At the r2SCAN+rVV10 level, RbGdMnS3 (rubidium gadolinium manganese sulfide) (Cmcm, No. 63) shows a b-axis hole effective mass of 3.0 m₀, a m*_h,a of 3.9 m₀ and a hole mass parallel to the c-axis of 4.8 m₀.

According to r2SCAN meta-GGA, Na5Co2S5 (I4mm) has an elastic stiffness C11 of 59.3 GPa, an elastic stiffness C12 of 17.2 GPa, an elastic stiffness C13 of 19.5 GPa, an elastic stiffness C33 of 54.9 GPa, an elastic stiffness C44 of 12.6 GPa and an elastic stiffness C66 of 11.4 GPa.

At the r2SCAN meta-GGA level, the Ru-Ir compound Ru2Ir3 (C2/c, No. 15) shows a spectral position of the reflectivity minimum of 630 nm and a R_min at the reflectivity dip of 63 %.

At the r2SCAN meta-GGA level, SnTaO3 (C2) shows an average Bader volume per Sn atom of 28.6 Å^3, an average Bader volume per Ta atom of 9.1 Å^3 and an average Bader volume per O atom of 15.2 Å^3.

According to r2SCAN+rVV10, NaMgPuCl6 (P-31c) has a m_e* (DOS) of 24 m₀, an effective density of states at the conduction band edge at room temperature of 2.9e+21 cm⁻³, a separation between the lowest conduction band and the next one of the same spin of 0.00 eV, a separation between the spin-up and spin-down conduction band minima of 1.64 eV, a m*_DOS,h of 26 m₀ and a N_v at room temperature of 3.3e+21 cm⁻³.

At the r2SCAN meta-GGA level, CaCuGe (P-6m2) shows an ε′(633 nm) of 4.5 and an imaginary permittivity ε″ at 633 nm of 12.

At the r2SCAN meta-GGA level, La2AuZn3 (Pmm2) shows a mean Bader charge on lanthanum atoms of 1.45 e, a mean Bader charge on gold atoms of -1.31 e and a mean Bader charge on zinc atoms of -0.53 e.

According to r2SCAN meta-GGA, the Ba-Ca-Al compound BaCaAl (I4mm, No. 107) has a mean Bader charge on barium atoms of 0.84 e, a mean Bader charge on calcium atoms of 0.99 e and a mean Bader charge on aluminum atoms of -1.83 e.

At the r2SCAN meta-GGA level, the Y-Cd-Pb compound Y2Cd3Pb3 (Pmmm, No. 47) shows a R at λ = 450 nm of 63 %, a R at λ = 550 nm of 67 %, a R at λ = 633 nm of 69 % and a R at λ = 650 nm of 70 %.

At the HSE06 hybrid DFT level, C4H9O3ReS (P2_12_12_1, No. 19) shows a calculated E_g (direct) of 3.61 eV, a calculated band gap including spin-orbit coupling of 3.46 eV and a calculated lowest direct energy gap with spin–orbit effects of 3.54 eV.

At the HSE06 hybrid DFT level, Na4Cr3UO14 (P-1) shows a calculated E_gap of 3.9 eV.

According to r2SCAN meta-GGA, the V-Mo-Ru compound V3Mo2Ru (P4/mmm, No. 123) has a spectral position of the reflectivity minimum of 400 nm and a R_min at the reflectivity dip of 59 %.

At the r2SCAN meta-GGA level, Lu2TiO5 (lutetium titanium oxide) (C2/c, No. 15) shows an elastic stiffness C11 of 306 GPa, an elastic stiffness C12 of 138 GPa, an elastic stiffness C13 of 128 GPa, an elastic stiffness C22 of 282 GPa, an elastic stiffness C23 of 78.6 GPa and an elastic stiffness C33 of 227 GPa.

At the r2SCAN meta-GGA level, ZrTaRu2 (P4/mmm) shows a V/N of 16 Å³/atom.

According to r2SCAN+rVV10, RbPu2Br5 (rubidium plutonium bromide) (I4/mcm, No. 140) has a μ_0M of 0.58 T and an electron spin polarisation at ε_F of 100 %.

According to r2SCAN meta-GGA, Ca2LaRu (Pnma) has a formation energy of -0.2 eV/atom.